Calculated properties

1. Fe₃Sn (space group Fm3̄m): GGA-PBE E_form 0.1 eV per atom
2. AgMoP₂Se₆ (space group C2): LDA E_form -0.1 eV per atom
3. BaCoSnTe₄ (space group I4̄): GGA-PBE E_form -0.4 eV per atom
4. CaMgHf₂P₄ (space group P4/mmm): GGA-PBEsol (remark: doubtful: it includes the strain energy of another functional's geometry) E_form -1.0 eV per atom
5. Pd₂Co₇Sn₃ (space group P3m1): PET-OMat-S (machine-learned potential) E_form 0.0 eV per atom
6. SnGe₂Te₃ (space group P4/mmm): revPBE (remark: doubtful: it includes the strain energy of another functional's geometry) E_form -0.1 eV per atom
7. Ca4CI4 (space group I4/mmm): PBE+D3(BJ) E_form -1.2 eV per atom
8. ordered In₀.₅Ga₀.₅Te (space group I222): SevenNet-0 (machine-learned potential) (remark: doubtful: it relaxed to a cell whose proportions differ from the given one's by over 8%) E_form -0.3 eV per atom
9. Pt₃Zn₃SnSb (space group Pmm2): revPBE (remark: doubtful: it includes the strain energy of another functional's geometry) E_form -0.2 eV per atom
10. MnSeO₄F (space group Pnma): PBE+U E_form -1.6 eV per atom
11. FeNi₅ (space group P3̄m1): GGA-PBEsol (remark: doubtful: it includes the strain energy of another functional's geometry) E_form 0.1 eV per atom
12. ZnSiCS (space group P3m1): MACE-MPA-0 (machine-learned potential) E_form -0.1 eV per atom
13. Ga₃PAsSb (space group P3m1): LDA E_form -0.2 eV per atom
14. Ta2NbCo9 (space group P4/mmm): GGA-PBE E_form -0.2 eV per atom
15. wurtzite CdSe (space group P6₃mc): SCAN (remark: doubtful: it includes the strain energy of another functional's geometry) E_form -0.7 eV per atom [experiment: formation enthalpy = -0.7504 eV/atom (hexagonal, 298 K)]
16. AlB₂N₃ (space group Fmm2): optB88-vdW E_form -1.4 eV per atom
17. CoZr₃Ni₂Si₃ (space group P3m1): GGA-PBE E_form -0.5 eV per atom
18. V₂N (space group P4₂/mnm): GGA-PBEsol E_form -1.2 eV per atom [experiment: V2N (P-31m): formation enthalpy = -264.5 kJ/mol, or -0.9138 eV/atom (298 K)]
19. GaAl2P2Sb (space group Imm2): GGA-PBEsol E_form -0.3 eV per atom
20. Sr₃Hf₃Al₁₆ (space group C2/m): rSCAN (remark: doubtful: it includes the strain energy of another functional's geometry) E_form -0.2 eV per atom
21. Pb₂HfTiO₆ (space group Amm2): GGA-PBE E_form -2.5 eV per atom
22. AlIn (space group Fd-3m): r2SCAN+rVV10 (remark: doubtful: it includes the strain energy of another functional's geometry) E_form 0.2 eV per atom
23. HgBr (space group Fm-3m): PET-OMAD-S (machine-learned potential) (remark: doubtful: it includes the strain energy of another functional's geometry) E_form -0.3 eV per atom [experiment: Hg2Br2 (I4/mmm): formation enthalpy = -206.9 kJ/mol (298 K)]
24. ordered NaCl₀.₂Br₀.₈ (space group I4/mmm): GGA-PBE E_form -1.7 eV per atom